formula	space group	case	functional	remark	result
InZrCN	-	(110) film, about 9 Å thick (on the ordered crystal's own axes), with Ga for the outermost In	PBE	-	average nearest-neighbor distance ⟨d_NN⟩ 2.164 Å; out-of-plane distance between the outermost atoms 7.026 Å; nearest-neighbor distance between a substituted site and the rest of the film 2.137 Å
rhombohedral Si3C	R3m, #160	(11-20) slab, 6.6 Å thick	PBEsol	-	average nearest-neighbor distance ⟨d_NN⟩ 1.982 Å; geometric slab thickness excluding atomic radii 6.447 Å; smallest interatomic separation 1.827 Å
trigonal barium hafnium sulfide	P3m1, #156	(11-20) slab, 4.4 Å thick	PBEsol	-	average nearest-neighbor distance ⟨d_NN⟩ 2.478 Å; geometric slab thickness excluding atomic radii 4.885 Å; smallest interatomic separation 2.288 Å
C1b MnPtSb	-	(110) slab, 8.7 Å thick	PBEsol	-	average nearest-neighbor distance ⟨d_NN⟩ 2.591 Å; geometric slab thickness excluding atomic radii 6.890 Å; smallest interatomic separation 2.496 Å
orthorhombic MgPb	Pmma, #51	(001) slab, 16.0 Å thick	PBEsol	-	average nearest-neighbor distance ⟨d_NN⟩ 3.167 Å; geometric slab thickness excluding atomic radii 13.32 Å; smallest interatomic separation 3.151 Å
Mo	Im-3m	(001) surface, 12.6 Å film	PBE	-	average nearest-neighbor distance ⟨d_NN⟩ 2.661 Å; geometric slab thickness excluding atomic radii 10.75 Å; smallest interatomic separation 2.623 Å
MgGeTi2O6	-	isolated sheet	PBEsol	-	average nearest-neighbor distance ⟨d_NN⟩ 1.927 Å; out-of-plane distance between the outermost atoms 3.146 Å; unit-cell parameter a 5.135 Å; average distance from Ge to its 3 nearest neighbors 1.964 Å; average distance from Mg to its 3 nearest neighbors 1.959 Å
trigonal ZrV2N3	P-3m1, #164	(10-10) slab, 5.2 Å thick	r2SCAN	-	average nearest-neighbor distance ⟨d_NN⟩ 1.903 Å; geometric slab thickness excluding atomic radii 4.188 Å; smallest interatomic separation 1.844 Å
Cr2ICl5	-	isolated sheet	PBE	-	average nearest-neighbor distance ⟨d_NN⟩ 2.403 Å; out-of-plane distance between the outermost atoms 3.047 Å; unit-cell parameter a 6.114 Å; cell length b 10.94 Å; average distance from Cl to its 2 nearest neighbors 2.368 Å; average distance from I to its 2 nearest neighbors 2.701 Å
LiMnS2	R-3m	(11-20) surface, 7.0 Å film	PBE	not the ground state	average nearest-neighbor distance ⟨d_NN⟩ 2.382 Å; geometric slab thickness excluding atomic radii 5.421 Å; smallest interatomic separation 2.322 Å
orthorhombic AuCuSn2	Pnnm, #58	(001) slab, 4.4 Å thick	PBE	-	average nearest-neighbor distance ⟨d_NN⟩ 2.681 Å; geometric slab thickness excluding atomic radii 2.464 Å; smallest interatomic separation 2.661 Å
orthorhombic TaNbAsP	Imm2, #44	(010) slab, 8.5 Å thick	PBEsol	-	average nearest-neighbor distance ⟨d_NN⟩ 2.508 Å; geometric slab thickness excluding atomic radii 7.036 Å; smallest interatomic separation 2.455 Å
In2BrI	Amm2	sheet, 1 layer	rev-vdW-DF2	-	average nearest-neighbor distance ⟨d_NN⟩ 3.114 Å; out-of-plane distance between the outermost atoms 3.548 Å; unit-cell parameter a 4.746 Å
orthorhombic platinum silicide	Pnma, #62	(100) slab, 8.4 Å thick	PBEsol	-	average nearest-neighbor distance ⟨d_NN⟩ 2.386 Å; geometric slab thickness excluding atomic radii 7.301 Å; smallest interatomic separation 2.350 Å
4H-tin disulfide	-	isolated sheet, number of layers: 1	PBE+D3(BJ)	-	average nearest-neighbor distance ⟨d_NN⟩ 2.584 Å; out-of-plane distance between the outermost atoms 2.968 Å; unit-cell parameter a 3.664 Å
MgY2C2	P-6m2	(11-20) surface, 3.7 Å film	PBEsol	-	average nearest-neighbor distance ⟨d_NN⟩ 2.361 Å; geometric slab thickness excluding atomic radii 3.076 Å; smallest interatomic separation 2.232 Å